Computed values

Compound, Space group, System, Method, Cell parameter a [Å], Density [g cm⁻³], Average nearest-neighbor distance [Å], Smallest first-neighbour distance of cesium [Å], Longest Cs–neighbour distance in the first coordination sphere [Å], Relative volume change [%]
Cs2HgBiF6, Fm-3m, at 2 GPa, GGA-PBEsol, 9.417, 6.279, 2.474, 3.332, 3.332, -4.664